{"formula": "hexagonal Sb2Te", "case": "substitutional Br on the Te site (BrTe) (3-fold site), site fraction 1/12", "xc": "PET-MAD-S 1.6 (machine-learned potential)", "remark": "doubtful: it includes the strain energy of another functional's geometry", "substitution energy [eV]": -0.09}
{"formula": "AgCuAsO4", "sg": "I-4", "case": "Pb substituting for Ag, 1 in 4", "xc": "AM05", "remark": "doubtful: it includes the strain energy of another functional's geometry", "substitution energy [eV]": -2.05}
{"formula": "ScZrRuIn", "sg": "No. 99", "case": "substitutional Nb on the Sc site (NbSc), site fraction 1/8", "xc": "HSE06 hybrid DFT", "remark": "doubtful: it includes the strain energy of another functional's geometry", "substitution energy [eV]": 1.86}
{"formula": "Pt4S4Se3Te", "sg": "No. 6", "case": "substitutional Bi on the S site (BiS) (site 3 of 4), site fraction 1/8", "xc": "r2SCAN+D3(BJ)-ATM", "remark": "doubtful: it includes the strain energy of another functional's geometry", "substitution energy [eV]": 0.64}